[RPBE ΔSCF on r2SCAN+rVV10 geometries] clean CoSi2(111) surface with Si–Co–Si trilayer termination, C atom (bonded to 2 H, N and C; one of 4 alike) of intact adsorbed SiH2(NEt2)2, coverage 0.91 per nm² (remark: not checked against measurements; partly dissociated, with a bond stretched by over 18%; at best metastable, as a reacted form is lower): core-level C 1s binding-energy shift (relative to C bonded to 2 H, N and C in gaseous SiH2(NEt2)2, after adding the adsorbate-free surface's work function) = -0.64 eV